DFT results

DFT-r2SCAN predicts that Pd8AuSi2 (P1) has a main component Vzz of the EFG tensor at Au of 9.63 ×10²¹ V/m², an electric field gradient asymmetry η at the gold nucleus of 0.30, a magnitude of the Au quadrupole coupling constant of 127 MHz and a highest zero-field quadrupole resonance frequency of the Au nuclei of 64.7 MHz.

DFT-r2SCAN predicts that Zr6MnAu2 (P-62m, No. 189) has a magnitude of the Au quadrupole coupling constant of 406 MHz and a highest zero-field quadrupole resonance frequency of the Au nuclei of 203 MHz.

HSE06 + SOC gives holes in Zn4Se3S (R3m) a peak thermoelectric power factor per relaxation time at room temperature for a thermopower magnitude of 100 μV/K or more of 3.7 ×10¹⁰ W/(m K² s) and a peak thermoelectric power factor per relaxation time at 600 K for a thermopower magnitude of 100 μV/K or more of 13 ×10¹⁰ W/(m K² s).

DFT-HSE06 gives O(i) in Mg2Ti3O8 (P6_3mc, No. 186) a transition level (+3/+4) above Ev of 1.14 eV and a transition level (+3/+4) below Ec of 3.25 eV.

DFT-r2SCAN gives γ-barium metaphosphate (evaluated at temperature T = 600 K) a phonon thermal conductivity of 0.97 W m⁻¹ K⁻¹, a lattice contribution to thermal conductivity in the isotopically pure limit of 0.98 W m⁻¹ K⁻¹, a phonon thermal conductivity for a grain size of 100 nm of 0.94 W m⁻¹ K⁻¹, a phonon thermal diffusivity Dph of 0.39 mm²/s and an anharmonic linewidth/frequency (heat-capacity-weighted, %) of 4.3.

DFT-r2SCAN gives ZnMnSe2 (P3m1) a root-mean-square displacement of zinc along the c axis at 298 K of 0.123 Å, a r.m.s. amplitude of thermal vibration of Zn transverse to the c-axis at T = 298 K of 0.118 Å, a root-mean-square displacement of manganese along the c axis at 298 K of 0.117 Å, a r.m.s. amplitude of thermal vibration of Mn transverse to the c-axis at T = 298 K of 0.128 Å, a root-mean-square displacement of selenium along the c axis at 298 K of 0.106 Å and a r.m.s. amplitude of thermal vibration of Se transverse to the c-axis at T = 298 K of 0.110 Å.

DFT-r2SCAN gives Y2MnCuC (P4/mmm, No. 123) a Weiss temperature θW of 461 K.

HSE06 + SOC predicts that the MgSe/In0.25Al0.75P0.5Sb0.5 heterojunction (substrate: InP(110)) (remark: this method failed a lab check: barrier for electrons) has a barrier height for electrons going from MgSe to In0.25Al0.75P0.5Sb0.5 of -0.021 eV.